amorphous HfSiO4, reaction Si-O + CH3OH → Si-OCH3 + H-O of one molecule with one Si-O bond, at one 1.62 Å bond picked for a low transition state, with the attacked Si bonded to 4 O, and the leaving O to 1 Si and 2 Hf at angles of 93° and 171° to the bond / rev-vdW-DF2 on r²SCAN+rVV10 geometries (remark: barely checked against measurements; a learned potential made the glass; other bonds change too; probably about 0.2 eV too low, to judge by coupled cluster on molecules; the search is unsure in glasses with a metal; the highest of 2 saddles; the attacked bond doesn't fully break; a higher saddle may lie on the way) / energy of the transition state with respect to the separated reactants (free molecule and glass) 0.88 eV
gas-phase dissociative electron attachment e⁻ + NbF5(NHMe2) → NbF4(NHMe2)⁻ + F / B2GP-PLYP-D3(BJ)//ωB97X-D3(BJ) (remark: not checked against measurements; a ground state's spin is unsure) / reaction threshold energy from thermochemistry at 0 K 4.94 eV
amorphous oxide of In and Zn in the atomic ratio 1:2, In atom (bonded to 6 O; 2.87 Å from the defect) at interstitial H (charge -1; as H on metal; nearest metals In at 1.8 Å, Zn at 1.9 Å, Zn at 2.1 Å, In at 2.9 Å and In at 2.9 Å) / r²SCAN (remark: not checked against measurements; a learned potential made the glass; usually not the lowest form at this charge; without the cell's charged background, about 0.2 eV higher per unit of positive charge; with the core hole its sign may differ) / initial-state contribution to the In 1s binding energy shift from the average over In atoms in the defect-free film 0.12 eV / initial-state contribution to the In 1s binding energy shift, referenced to the same atom with no defect present 0.10 eV
monoclinic P21/c ZrO2 co-doped with Ba (6.25%) and Nb (12.5%) on the cation sublattice, zero stress, one Zr26Nb4Ba2O64 special quasirandom structure (SQS) / r²SCAN+rVV10 / average Bader charge of Nb 2.85 e / average Bader charge of Zr 2.68 e / average Bader charge of Ba 1.54 e / average Bader charge of O -1.32 e
fluorinated α-phase Al2O3(0001) with 10.2 F per square nanometre, ligand transfer F* + AlCl2(CH3) → Cl* + AlFCl(CH3), which hands Cl to a top Al atom (originally bonded to 2 O and 2 F), 1.37 nm^2 surface supercell / RPBE//r²SCAN+rVV10 (remark: r2SCAN+rVV10 missed its lab check on barriers; a higher saddle may lie on the way; a lower path may exist; the starting site has a lower form) / energy barrier from the adsorbed state 0.70 eV / energy of the TS referenced to the separated reactants 0.04 eV / reverse barrier height referenced to the adsorbed products 0.20 eV
the reactant complex of the gas-phase oxygen transfer Cu(hfac) + N2O → CuO(hfac) + N2, singlet; hfac: hexafluoroacetylacetonate / r²SCAN-D4//ωB97X-D3(BJ) (remark: not checked against measurements) / enthalpy relative to the separated reactants at 298 K -102.6 kJ mol⁻¹
ordered Hf0.5Zr0.5O2 (space group Pc, no. 7), (C_O–Ga_Hf) defect complex, polar orthorhombic phase, Hf and Zr in alternate (001) planes, charge 0, spin 1/2, on the O site with 2 Hf and 1 Zr at a mean 2.11 Å, about C1 symmetry, nucleus: O with 1 Ga at 1.95 Å and 2 Zr at 2.02 to 2.10 Å, 2.96 Å from the atom with the most spin / DD-PBE0 on HSE06 geometries (remark: this charge is never the stable one; the sign means little, as η is near 1) / ¹⁷O quadrupole coupling constant 1.57 MHz
Ru(CH2CHCHCH2)(CO)3 adsorbed on the Ru(0001) surface precovered with 7.5 × 10^14 NH/cm², cell cross-section 1.59 nm^2 / optB88-vdW//rev-vdW-DF2 (remark: the same calculation in rev-vdW-DF2 missed its lab check on clean surfaces; a ligand is bound by another atom than usual; the layer has a lower arrangement that the search missed; it binds differently on the clean surface) / weakening of adsorption relative to the clean surface (positive if weaker) 1.32 eV
CH3CCHCCH(ads) → CH2CCHCCH(ads) + H(ads) on Al-terminated NiAl(100) / harmonic transition-state theory on r²SCAN+rVV10//rev-vdW-DF2 (remark: the same calculation in rev-vdW-DF2 missed its lab check on barriers) / log10 of the forward rate constant in s⁻¹ at 200 °C 4.8 / log10 of the forward rate constant in s⁻¹ at 300 °C 6.2 / log10 of the forward rate constant in s⁻¹ at 400 °C 7.2 / lg(k_rev/s⁻¹) at 300 °C, site-normalised, unit coverages 4.2
La,H-codoped polar orthorhombic Hf0.5Zr0.5O2 (Pca2₁) with La on 3.12% of cation sites and H on 1.56% of anion sites, zero stress, one Zr16Hf15LaO63H special quasirandom structure (SQS) / DFT-LDA (remark: not checked against measurements) / one third of the trace of the optical dielectric tensor 5.34
Cu4/H-Si(110), with one H on every top Si atom, most favorable adsorption geometry found, cluster unreacted with the surface / r²SCAN+rVV10 (remark: this method missed its lab check; includes a change of depth between the clusters; rests on an intact structure that is metastable against reacting with the surface) / energy required to detach a single atom from the cluster onto the bare surface as an isolated adatom 1.57 eV / fragmentation energy into adsorbed clusters of 2 and 2 atoms 1.70 eV
Sc3OsC4 (space group Immm, no. 71) / r²SCAN + SOC (remark: not checked against measurements; the phonons aren't converged; the lattice has imaginary phonons at 295 K in one or more functionals) / ρ₀λ product along a (constant mean free path approximation) 28.1 ×10⁻¹⁶ Ω m² / product of bulk resistivity and electron mean free path for current along b, with constant mean free path 9.39 ×10⁻¹⁶ Ω m² / resistivity–mean free path product for transport along c, constant-λ approximation 53.2 ×10⁻¹⁶ Ω m² / directionally averaged resistivity–mean free path product, constant-λ approximation 18.6 ×10⁻¹⁶ Ω m²
splitting of the Ti–N bond of Ti(OH)3-NHTi(OH)3 (a molecular model of the oxidised surface of titanium nitride) on reaction with HBr in water, microsolvated by 3 additional H2O, c(preassociated etchant) = 1 mol/L, entering ligand first adds to the metal center / LC-ωPBE-D3(BJ)/SMD//B3LYP-D4 (remark: this method missed its lab check; rough, as its top isn't a saddle; the metal has fewer neighbors than in many solids, so may react far more easily than its film; the metal may hold too few waters; ωB97M-V's barriers on metals are below measured ones; forms with a further bridge, which can be much lower, were left out) / maximum Gibbs energy rise from the reactants or any minimum to a later transition state at 25 °C 30.6 kJ mol⁻¹ / log10 of the pseudo-first-order Eyring rate constant per bond in s⁻¹ at 25 °C and 1 mol/L preassociated etchant 7.4
amorphous In-Ga-Zn oxide (In:Ga:Zn = 3:2:1), O atom (bonded to 3 In and 1 Zn at 2.12 to 2.24 Å), defect-free, quenched sample 4 / r²SCAN with semicore states (remark: such values missed their lab check; a learned potential made the glass) / ¹⁷O quadrupole coupling C_Q (eQV_zz/h) 3.27 MHz
amorphous Ga-Zn oxide (Ga:Zn = 1:1), O atom (bonded to 2 Ga and 1 Zn at 1.81 to 2.01 Å), defect-free, quenched sample 4 / r²SCAN with semicore states (remark: such values missed their lab check; a learned potential made the glass; the sign means little, as η is near 1) / ¹⁷O quadrupole coupling C_Q (eQV_zz/h) 4.94 MHz
clean monoclinic ZrO2(-111) surface, band of the rock of CH3 bonded to N (the highest in wavenumber of 3 such; one mode per cell) at the reacting site after the step SiMe3(NMe2) → SiMe3* + NMe2*, supercell cross-section 1.3 nm² / GGA-PBEsol (remark: not checked against measurements; the product may have lower forms; rough, from few k-points) / infrared intensity per cell, sum of the two in-plane polarizations 2.7 km/mol
H/Ge(100)-(2×1) with H-Ge-Ge-H dimers, etch step (*Ge)2(*GeH)Ge(OCH3) + HCl(g) → (*Ge)2GeCl(OCH3) + *GeH2 (HCl breaking the Ge-Ge dimer bond), supercell cross-section 1.28 nm² / RPBE//r²SCAN+rVV10 (remark: not checked against measurements) / product energy relative to the separated reactants 0.02 eV
amorphous phase of In-Ga-Zn-O with 1:1:4 cation stoichiometry, O atom (bonded to 1 In, 1 Ga and 1 Zn; to 1 In, 1 Ga and 2 Zn without the defect; 1.84 Å from the defect) at interstitial H (charge +1; as a hydroxyl; nearest metals Zn at 2.4 Å, Ga at 2.4 Å, Zn at 2.6 Å, In at 2.7 Å and Ga at 3.3 Å) / LAK on r²SCAN geometries (remark: such values missed their lab check; a learned potential made the glass; includes a lasting rearrangement of the glass) / ¹⁷O quadrupole coupling C_Q (eQV_zz/h) 2.30 MHz
reaction Ti(cyclo[CCHCHCHCH])Cl3* → TiCl3* + cyclo[CCHCHCHCH]* on Si/Ti-terminated C54-TiSi2(131) (axes a < b < c) / harmonic transition-state theory on optB88-vdW//rev-vdW-DF2 (remark: the same calculation in rev-vdW-DF2 missed its lab check on barriers; an adsorbate's ring lies on the surface, and has nearly left its metal; close to its periodic image, so may depend on the cell's size; the saddle has no imaginary mode on a rigid slab; the barrier may be too low, as DFT didn't follow the whole path; the saddle is mainly another motion than the bond's breaking) / log10 of the forward rate constant in s⁻¹ at 200 °C 0.8 / log10 of the forward rate constant in s⁻¹ at 300 °C 2.9 / log10 of the forward rate constant in s⁻¹ at 400 °C 4.4
gas-phase dissociative ionization e⁻ + AsMe2(SiMe3) → AsMe2 + SiMe3⁺ + 2 e⁻ / r²SCAN-D4//ωB97X-D3(BJ) (remark: not checked against measurements) / reaction threshold energy from thermochemistry at 0 K 8.94 eV
one scandium atom replacing a host atom in the outermost atomic plane of the stepped (321) face of molybdenum / r²SCAN+rVV10 on rescaled rev-vdW-DF2 geometries (remark: the same calculation in rev-vdW-DF2 missed its lab check on pure metals) / formation energy of substitutional Sc on the Mo site (referenced to the elemental solids) -1.35 eV / segregation energy ΔE_seg referenced to a like site 4.0 Å beneath the surface (negative values favour this site) -1.28 eV
monoclinic HfO2 (space group P21/c), Sr on Hf's site next to a vacancy of O, on the O site with 3 Hf neighbours at a mean 2.08 Å, net spin 1 μB at charge -1 and 0 μB at charge -2 / DD-r²SCAN (remark: such values missed their lab check) / reorganization energy in charge state -1, from the optimized geometry of charge state -2 1.03 eV / HR factor, q = -1, starting at the q = -2 geometry 31 / effective vibrational quantum ħΩ at charge -1 along the generalized coordinate Q between charge states -1 and -2 28 meV / reorganization energy in charge state -2, from the optimized geometry of charge state -1 0.96 eV / HR factor, q = -2, starting at the q = -1 geometry 30 / effective vibrational quantum ħΩ at charge -2 along the generalized coordinate Q between charge states -1 and -2 26 meV
α-quartz SiO2 (space group P3221), Zr on Si's site next to interstitial H, net spin 1 μB at charge 0 and 0 μB at charge -1, in a metastable form at charge -1 / r²SCAN + one-dimensional multiphonon theory with HSE06 coupling (remark: one charge is never the lowest (negative U); one vibration describes it poorly; such values missed their lab check badly, and real capture can be far faster) / electron-capture cross section of the 0 charge state at 300 K, direct multiphonon process 1.2e-16 cm²
pristine (110) surface of rutile GeO2, ordered monolayer of the amine C6H7N (R-NH2 → RNH2*, R = phenyl), grafting density 4.2 molecules/nm², 3 per simulation cell / rev-vdW-DF2 (remark: sensitive to the slab's thickness; not every molecule is bonded to the surface) / ⟨N_bonds⟩ (molecule–surface) 0.67 per molecule / average N(molecule)–Ge(surface) bond distance 2.11 angstrom
amorphous oxide of In and Ga in the atomic ratio 2:1, O atom (bonded to 3 In at 2.08 to 2.23 Å), pristine, quenched model 5 / LAK on r²SCAN geometries (remark: such values missed their lab check; a learned potential made the glass) / ¹⁷O quadrupole coupling C_Q (eQV_zz/h) 1.89 MHz
shorted metal-ferroelectric-metal structure of Pca2_1 Hf0.5Zr0.5O2(111) with Ru(0001) as top and bottom electrodes, thickness 6 cation planes, ordered alloy, hcp Ru electrodes strained onto the film, abrupt single-domain, P with respect to cubic fluorite, top interface with its first electrode layer replaced by Mo, P directed away from the top / r²SCAN+rVV10 (remark: not checked against measurements) / bulk-normalized out-of-plane polarization at the film's midplane 128 %
C on Ga's site with added H near the interface of Si3N4 on the polar faces of GaN, 3.7 Å deep in GaN, interface 1, Ga-face (0001) GaN/Si3N4 / HSE (remark: one site in one model; the passivant doesn't stay bonded at the defect; this method missed its lab check) / isotropic C-13 HFC of the atom with the most spin, q = +1 220.7 MHz
(111)-oriented TiN with one NH on every N site of the next growth layer, Ti atom (in F3Ti; bonded to 3 F, and to N of the surface) of the adsorbed product of the step N-H* + TiF4 → N-TiF3* + HF, coverage 1.08 × 10¹⁴ cm⁻² / RPBE ΔSCF on r²SCAN+rVV10 geometries (remark: its lab check passed, but had no case like this; an idealized termination; the product may have lower forms; less sure for a transition metal in a compound) / Ti 2p3/2 CLS relative to the substrate component 1.50 eV
InP (F-43m) with Ti on 3.12% of the In sites (6.1×10²⁰ cm⁻³), periodic array of neutral dopants, at the undoped r2SCAN+rVV10 lattice, site symmetry -42m, no spin-orbit coupling / LAK on r²SCAN geometries (remark: not checked against measurements; another form is close in energy, and other methods may prefer it; other states lie between the host-like edges) / calculated shift in bandgap energy from the undoped to the doped crystal (host-like band edges) 0.140 eV
bare Ni(111) surface, ordered monolayer of the thiol C6HF5S (R-SH → RS* + ½ H2, R = pentafluorophenyl), grafting density 3.21 molecules/nm², 2 per simulation cell / r²SCAN+rVV10 on rev-vdW-DF2 geometries (remark: this kind of calculation missed its lab check; such changes were mostly too negative) / Φ_coated − Φ_uncoated -0.06 eV
gaseous BO, name: boron monoxide / binary-encounter-Bethe (BEB) theory on Hartree-Fock orbitals with an ωB97M-V threshold (remark: this method missed its lab check) / σ_max (total electron-impact ionization) 3.00 Å²
gaseous SnH(NMe2)2, name: bis(dimethylamido)hydridotin / G0W0@ωB97X-D3(BJ)//ωB97X-D3(BJ) (remark: not checked against measurements) / BE of occupied level 19 (levels counted from the highest, degeneracies grouped) 22.7 eV / BE of occupied level 20 (levels counted from the highest, degeneracies grouped) 27.2 eV